optB88-vdW//rev-vdW-DF2 predicts that CH₃CH(CH₃)OH* dissociation to CH₃CH(CH₂)OH* + H* on PF₃/Ru(0001) with 2.9 PF₃ species/nm² (periodic surface cell of 1.02 square nanometres) (remark: the same calculation in rev-vdW-DF2 missed its lab check on clean surfaces' barriers) has an activation energy from the adsorbed reactant of 0.70 eV and a ΔE_TS relative to the clean surface (gas-phase reference for both) of -0.27 eV.

optB88-vdW//rev-vdW-DF2 predicts that the reaction Rh(EtCp)(chd)* → Rh(cyclo[C(CHCH3)CHCHCHCH])(chd)* + H* on Rh(211) precovered with 7.3 CO per nm² (1.78 nm² cell, chd: 1,3-cyclohexadiene) (remark: the same calculation in rev-vdW-DF2 missed its lab check on clean surfaces' barriers) has an activation energy from the adsorbed reactant of 0.79 eV and a transition-state energy relative to the gas-phase reactant of -2.04 eV.

rev-vdW-DF2 gives the reaction Ir(EtCp)(cod)* → Ir(cyclo[CH2CH2CHCHCH2CHCHCH])(EtCp)* + H* on Ir(100) (cod: 1,5-cyclooctadiene) (remark: this method missed its lab check) an activation energy from the adsorbed reactant of 0.54 eV and a transition-state energy relative to the gas-phase reactant of -1.26 eV.

r²SCAN+rVV10//rev-vdW-DF2 predicts that the elementary step CH₃CH₂I* → C₂H₅* + I* on Br-covered Mo(110) with 5.3 preadsorbed Br atoms per nm² (periodic surface cell of 1.12 square nanometres) (remark: the same calculation in rev-vdW-DF2 missed its lab check on clean surfaces' barriers; the layer rearranges into a higher form than its reference, and a lower one may exist) has an activation energy from the adsorbed reactant of 0.57 eV, an E_a of the reverse step, with the products adsorbed apart as the reference of 1.97 eV and a ΔE_TS relative to the clean surface (gas-phase reference for both) of 0.83 eV.

optB88-vdW//rev-vdW-DF2 gives CH₄(ads) → CH₃(ads) + H(ads) on Si-terminated CoSi₂(111) at a CH₃ precoverage of 5.4 nm⁻² (periodic surface cell of 1.12 square nanometres) (remark: the same calculation in rev-vdW-DF2 missed its lab check on clean surfaces' barriers; the surface itself rearranges) an activation energy from the adsorbed reactant of 1.49 eV, a transition-state energy relative to the gas-phase reactant of 1.28 eV and a ΔE_TS relative to the clean surface (gas-phase reference for both) of 0.04 eV.

optB88-vdW//rev-vdW-DF2 predicts that the elementary step cyclo[CCH₂CH₂CHCHCH₂CH₂CH]* → cyclo[CCH₂CHCHCHCH₂CH₂CH]* + H* on the Al/Cu-terminated θ-CuAl₂(101) surface (remark: the same calculation in rev-vdW-DF2 missed its lab check) has an activation energy from the adsorbed reactant of 0.97 eV.